Simulation summary

formula; system; method; remark; result
single Au atom on freestanding pristine monolayer 1H-MoTe2; -; rev-vdW-DF2 on r²SCAN+rVV10 geometries; the same calculation in r2SCAN+rVV10 missed its lab check; "depth of the deepest binding site below the free-atom energy (positive if bound) 1.26 eV; E_TS − E_free atom for penetration through the sheet 0.98 eV"
otherwise clean Si(001)-(2×1) surface; band of the Si-H stretch of SiH bonded to three Si (2 modes per cell) at the reacting site before the step H* + H* → H2(g) (at the two atoms of one dimer (Si-H and Si-H)), 2.4 nm² cell; rev-vdW-DF2; -; intensity-weighted average harmonic wavenumber 2087 cm^-1